| Formula | Space group | Case | Functional | Remark | Defect formation energy [eV] |
|---|---|---|---|---|---|
| Al8P6AsSb | Amm2 | neutral Sb interstitial, 32-atom cell, from the pure elements | PET-OMat-S (machine-learned potential) | doubtful: the cell, or its vacuum, may be too small for this result | 3.75 |
| Y3TaPt12 | P4/mmm | neutral Pt vacancy (site 2 of 5), 32-atom cell, from the pure elements | r²SCAN | - | 1.97 |
| NbMn₄In | F-43m | neutral In on the Nb site (In_Nb), supercell size: 24 atoms, reference: pure elements | HSE06 | doubtful: it includes the strain energy of another functional's geometry | 0.78 |
| Co₄Ni₃Ag | P-4m2 | neutral Ni monovacancy (V_Ni) (next to 4 Ag, 4 Co and 4 Ni), supercell size: 32 atoms, reference: pure elements | SevenNet-l3i5 (machine-learned potential) | - | 0.34 |
| Ta₃Nb₅P₈ | P1 | neutral Nb on the Ta site (Nb_Ta) (site 1 of 2), supercell size: 32 atoms, reference: pure elements | r2SCAN+D3(BJ)-ATM+SOC | doubtful: it includes the strain energy of another functional's geometry | -0.17 |
| HfVS₂Se₂ | - | neutral Hf monovacancy (v_Hf) in a sheet, supercell size: 36 atoms, reference: pure elements | PBEsol | - | 5.61 |
| Ca2PtAl3 | P63/mmc | neutral Pt vacancy, 36-atom cell, from the pure elements | PBEsol | - | 4.15 |
| Cr3GaC2 | P63/mmc | neutral Cr vacancy (6-fold site), 48-atom cell, from the pure elements | PET-OMat-S (machine-learned potential) | - | 2.77 |
| GaAl5N4P2 | P3m1 | neutral P-on-N antisite (site 2 of 4), 36-atom cell, from the pure elements | PBEsol | - | 1.90 |
| AlBNP | R3m | neutral interstitial O atom (Oᵢ), supercell size: 64 atoms, reference: pure elements | r2SCAN+rVV10 | doubtful: it includes the strain energy of another functional's geometry | -2.30 |
| monoclinic potassium lutetium tungstate | - | neutral O monovacancy (V_O) (site 3 of 4), supercell size: 48 atoms, reference: pure elements | r²SCAN | - | 5.69 |
| SrMgLaIn | F-43m | neutral Mg on the La site (Mg_La), supercell size: 32 atoms, reference: pure elements | PBEsol | - | 0.63 |
| Ge₇SSe₅Te | Cm | neutral Ge interstitial (Geᵢ), supercell size: 42 atoms, reference: pure elements | HSE06 | doubtful: it includes the strain energy of another functional's geometry | 2.58 |
| HgZn₆S₅Se₂ | R3m | neutral Zn monovacancy (V_Zn) (site 4 of 6), supercell size: 42 atoms, reference: pure elements | optB88-vdW | doubtful: it includes the strain energy of another functional's geometry | 3.92 |
| Ba₂AuCu | Amm2 | neutral Au monovacancy (V_Au), supercell size: 24 atoms, reference: pure elements | vdW-DF3-opt2 | doubtful: it includes the strain energy of another functional's geometry | 1.78 |
| Al₄As₃Sb | Amm2 | neutral Al monovacancy (V_Al) (site 2 of 5), supercell size: 48 atoms, reference: pure elements | HSE06 | doubtful: it includes the strain energy of another functional's geometry | 3.75 |